{"compound": "wurtzite GaN", "space_group": "P63mc", "system": "Ge on Ga's site next to interstitial H, net spin 1 μB at charge +1 and 0 μB at charge 0, in a metastable form at charge +1", "method": "r2SCAN meta-GGA", "remark": "one charge is never the lowest (negative U); the pair isn't bound at some charges; such barriers missed their lab check, and real ones can be far lower", "classical capture barrier from the configuration-coordinate curves (electron capture at charge +1) [eV]": 0.06, "Marcus capture barrier (electron capture at charge +1) [eV]": 0.09, "classical capture barrier from the configuration-coordinate curves (hole capture at charge 0) [eV]": 0.00, "Marcus capture barrier (hole capture at charge 0) [eV]": 0.01}
{"compound": "HfO2", "space_group": "Pca21", "system": "Ta on Hf's site, net spin 1 μB at charge -4 and 0 μB at charge -5", "method": "r2SCAN meta-GGA", "remark": "an unsure charge correction; such barriers missed their lab check, and real ones can be far lower", "classical capture barrier from the configuration-coordinate curves (electron capture at charge -4) [eV]": 0.15, "Marcus capture barrier (electron capture at charge -4) [eV]": 0.15}